Task: estimate the PBEsol on rescaled r²SCAN geometries result for the Al-O pair (Al on Cu's site and interstitial O) in Cu (space group Fm-3m) (108-site supercell, 4.05 Å apart, sharing 1 host neighbour, O beside 6 Cu) (remark: not checked against measurements).
Answer: E_b (positive if bound) 0.020 eV